Calculated properties

Crystal	System	Theory	Remark	Log10 of the uptake rate on NH-covered TaN over that on Si3N4 (400 °C)
θ-TaN(0001), with a full layer of NH in the places of the next N versus amorphous Si3N4 with 4.3 NH2 and 4.3 NH per nm²	initial uptake of MoF6 with no inhibitor, precursor at 10 Pa	transition-state theory on optB88-vdW//r2SCAN+rVV10 (no better than guessing on published processes)	r2SCAN+rVV10 missed its lab check on sticking probabilities; first steps on ideal surfaces, not a film's selectivity; one patch of a glass that a learned potential made; the slab has a lower form; this approach missed its lab check on selectivity; uptake on NH-covered TaN may be too high	-3.8